DFT results

According to r²SCAN, Sc interstitial in a-Si3N4 (charge +1, mean over cells' lowest sites) (remark: a learned potential made the glass; the guest binds to a flaw of the glass in some cells) has a Bader partial charge of scandium of 1.90 e and a total spin magnetic moment of 0 μ_B.